{"compound": "indium scandium oxide InScO3", "space_group": "R3m", "method": "LDA", "calculated band gap [eV]": 2.11}
{"compound": "palladium copper bromide PdCuBr6", "space_group": "C2/m", "system": "two-dimensional structure, thickness 1 layer", "method": "HSE06+D3(BJ)", "calculated band gap [eV]": 1.33}
{"compound": "intermetallic Mg2La3Ag(110)", "space_group": "P4/mmm", "system": "film thickness 11.0 Å", "method": "HSEsol", "calculated band gap [eV]": 0.00}
{"compound": "intermetallic Cr4Ru(100)", "space_group": "I4/m", "system": "film thickness 6.4 Å", "method": "HSE06", "calculated band gap [eV]": 0.00}